compound; symmetry; method; result
Cu₂MnHfS₄; #121; r2SCAN; magnitude of the Mn spin magnetic moment with spin-orbit coupling 4.14 μ_B
C₂₀H₁₄F₄O₄; #2; r2SCAN+rVV10; formation energy -0.37 eV atom⁻¹
Hf2CuIn; I4/mmm; r2SCAN; "imaginary dielectric function ε2 (interband only) at 0.5 eV 67; imaginary dielectric function ε2 (interband only) at 0.75 eV 52; imaginary dielectric function ε2 (interband only) at 1 eV 43; imaginary dielectric function ε2 (interband only) at 1.25 eV 29; imaginary dielectric function ε2 (interband only) at 1.5 eV 20; imaginary dielectric function ε2 (interband only) at 2 eV 19"
SrMg2PtZn; I4mm; r2SCAN; "first-neighbor distance r(Pt–Zn) 2.53 Å; first-neighbor distance r(Mg–Pt) 2.69 Å; first-neighbor distance r(Sr–Pt) 3.34 Å"
Ni5Ge; Cmme; r2SCAN; "C44 115 GPa; C55 54.7 GPa; C66 120 GPa"
Li₂AuCd₂; #12; r2SCAN; "average Bader volume of Li 3.9 Å^3; average Bader volume of Au 30.5 Å^3; average Bader volume of Cd 25.1 Å^3"
MgZrRhGa; #216; r2SCAN; "average Bader volume of Mg 5.5 Å^3; average Bader volume of Zr 14.6 Å^3; average Bader volume of Rh 26.3 Å^3; average Bader volume of Ga 21.6 Å^3"
C₈H₁₆N₂O₆S; #15; r2SCAN+rVV10 shifted to the HSE06 gap; "refractive index extrapolated to infinite wavelength 1.72; high-frequency dielectric constant 2.95; real part of the complex refractive index at 589 nm 1.76; long-wavelength Δn 0.293; optical anisotropy Δn (589 nm) 0.346; Abbe number (νd) 22"